crystal & symmetry & system & method & remark & result \\
\hline
NiAl & Pm-3m & dissolved Mo, rich limits set by the pure elements or spontaneous vacancies, ignoring other compounds & r2SCAN & this method missed its lab check; this route is in doubt & equilibrium activation energy for diffusion by the Ni vacancy mechanism, relative to its most stable site (Ni-rich limit) 4.60 eV; Al-rich equilibrium activation enthalpy of diffusion via V_Ni, with its most stable site as the zero of energy 2.71 eV \\
NiSi & Pnma & dissolved Co, rich limits set by the pure elements or spontaneous vacancies, ignoring other compounds & RPBE on r2SCAN geometries & the same calculation in r2SCAN missed its lab check & equilibrium activation energy for diffusion by the Ni vacancy mechanism, relative to its most stable site (Ni-rich limit) 4.31 eV; Si-rich equilibrium activation enthalpy of diffusion via V_Ni, with its most stable site as the zero of energy 3.38 eV \\